Calculated properties

| Crystal | Space group | System | Method | Remark | Calculated band gap [eV] | observed |
|---|---|---|---|---|---|---|
| Na4AgCl5 | R-3m | (11-20) face, film thickness 4.0 Å | HSE12 | - | 4.81 | - |
| TiMoAl2 | Imm2 | (100) surface, 12.2 Å film | HSEsol | - | 0.00 | - |
| Zr3Al2 | P42/mnm | (100) face, film thickness 7.6 Å | vdW-DF2 | - | 0.00 | bulk Zr3Al2 (P42/mnm): band gap = 0 eV (metallic, no gap) |
| CrFe2Al | P4/mmm | (110) face, film thickness 5.9 Å | DFT-PBEsol | doubtful | 0.00 | - |
| LuTlPo2 | R-3m | - | hybrid DFT (HSE06) | - | 0.87 | - |
| SrSO3 | P21/m | - | DFT (LDA) | - | 4.36 | - |
| La2RuSi | R3m | (11-20) surface, 8.4 Å film | r2SCAN+SOC | - | 0.00 | - |
| LaCo2As2 | I4/mmm | - | DFT-PBEsol | - | 0.00 | - |
| Al2Se3 | Imm2 | (110) face, film thickness 14.5 Å | TASK | - | 3.48 | bulk Al2Se3 (α): band gap = 3.1 eV |
| Sr2P | R-3m | (11-20) face, film thickness 8.8 Å | hybrid DFT (HSE06) | doubtful: the gap is so narrow that the bands may be crossed or inverted | 0.10 | - |
| SnGe | P63/mmc | (10-11) surface, 10.9 Å film, hydrogen-capped | HSEsol | - | 1.09 | - |
| ScBiS2 | C2/c | (010) face, film thickness 7.3 Å | hybrid DFT (HSE06) | - | 0.48 | - |